Calculated properties

Ni4AlAs3 in P-6m2; PBEsol; volume 13.8 Å³/atom
Cs₂HF in R3̄m, -1.2% uniaxial deformation along [0001]; LDA; volume 27.0 Å³/atom